Simulation summary

[r2SCAN] orthorhombic Ti₃NiPt₂GaAl₂ (Amm2): Ti 3d orbital occupancy per atom = 2.8, E_F-referenced center of mass of the occupied Ti 3d partial DOS = -2.29 eV, Ni 3d orbital occupancy per atom = 8.9, E_F-referenced center of mass of the occupied Ni 3d partial DOS = -2.54 eV, Pt 5d orbital occupancy per atom = 8.9, E_F-referenced center of mass of the occupied Pt 5d partial DOS = -4.42 eV
[r2SCAN] tetragonal Pd₄Cu₅ (I4/mmm): Pd 4d orbital occupancy per atom = 9.5, E_F-referenced center of mass of the occupied Pd 4d partial DOS = -2.68 eV, Cu 3d orbital occupancy per atom = 9.8, E_F-referenced center of mass of the occupied Cu 3d partial DOS = -2.39 eV
[r2SCAN] rhombohedral La₆Al₇ (R-3m): La 5d orbital occupancy per atom = 2.4, E_F-referenced center of mass of the occupied La 5d partial DOS = -1.55 eV, La 4f orbital occupancy per atom = 0.1, E_F-referenced center of mass of the occupied La 4f partial DOS = -1.03 eV, Al 3p orbital occupancy per atom = 2.0, E_F-referenced center of mass of the occupied Al 3p partial DOS = -2.50 eV
[r2SCAN] tetragonal Li₂AcInO₄ (I-42m): In 5s orbital occupancy per atom = 0.6, centre of gravity of the occupied In 5s states with respect to the top of the valence band = -4.08 eV, In 5p orbital occupancy per atom = 0.8, centre of gravity of the occupied In 5p states with respect to the top of the valence band = -2.17 eV, Ac 6d orbital occupancy per atom = 1.2, centre of gravity of the occupied Ac 6d states with respect to the top of the valence band = -1.98 eV
[r2SCAN] monoclinic CuInTiS₃ (P2₁/m): Cu 3d orbital occupancy per atom = 9.6, centre of gravity of the occupied Cu 3d states with respect to the top of the valence band = -2.95 eV, In 5s orbital occupancy per atom = 1.8, centre of gravity of the occupied In 5s states with respect to the top of the valence band = -3.42 eV, In 5p orbital occupancy per atom = 1.0, Ti 3d orbital occupancy per atom = 2.7
[r²SCAN+U] triclinic Sr₅La₃Mn₄W₄O₂₄ (P1): W 5d orbital occupancy per atom = 3.2, centre of gravity of the occupied W 5d states with respect to the top of the valence band = -5.65 eV, O 2p orbital occupancy per atom = 5.0, centre of gravity of the occupied O 2p states with respect to the top of the valence band = -4.38 eV
[r2SCAN] orthorhombic EuNi₂Ga₃ (Cmcm): Eu 5d orbital occupancy per atom = 1.8, E_F-referenced center of mass of the occupied Eu 5d partial DOS = -2.91 eV, Eu 4f orbital occupancy per atom = 6.8, E_F-referenced center of mass of the occupied Eu 4f partial DOS = -0.40 eV, Ni 3d orbital occupancy per atom = 8.9, E_F-referenced center of mass of the occupied Ni 3d partial DOS = -2.07 eV
[r2SCAN] tetragonal ZrNi₂ZnAl₄ (I4/mmm): Al 3p orbital occupancy per atom = 2.4, E_F-referenced center of mass of the occupied Al 3p partial DOS = -3.79 eV
[r²SCAN+rVV10] Ca5Se4S (Immm): Se 4p orbital occupancy per atom = 5.4, centre of gravity of the occupied Se 4p states with respect to the top of the valence band = -1.53 eV, S 3p orbital occupancy per atom = 5.4, centre of gravity of the occupied S 3p states with respect to the top of the valence band = -1.75 eV
[r2SCAN] orthorhombic La₃Rh₄Ga₂Si₂ (Immm): La 5d orbital occupancy per atom = 2.0, E_F-referenced center of mass of the occupied La 5d partial DOS = -2.50 eV, La 4f orbital occupancy per atom = 0.2, E_F-referenced center of mass of the occupied La 4f partial DOS = -1.74 eV, Rh 4d orbital occupancy per atom = 8.4, E_F-referenced center of mass of the occupied Rh 4d partial DOS = -2.79 eV
[r²SCAN+rVV10] trigonal Cs₃AcU₂S₉ (P-3m1): U 5f orbital occupancy per atom = 2.8, centre of gravity of the occupied U 5f states with respect to the top of the valence band = -1.54 eV, S 3p orbital occupancy per atom = 4.5, centre of gravity of the occupied S 3p states with respect to the top of the valence band = -1.85 eV
[r²SCAN+U] BaCoF5 (C2/m): Ba 5p orbital occupancy per atom = 6.0, centre of gravity of the occupied Ba 5p states with respect to the top of the valence band = -9.10 eV, Co 3d orbital occupancy per atom = 6.6, centre of gravity of the occupied Co 3d states with respect to the top of the valence band = -4.42 eV, F 2p orbital occupancy per atom = 5.7, centre of gravity of the occupied F 2p states with respect to the top of the valence band = -2.09 eV